Task: estimate the r2SCAN meta-GGA result for SrLi₂AsH in Cmcm, No. 63.
Answer: formation enthalpy -0.9 eV atom⁻¹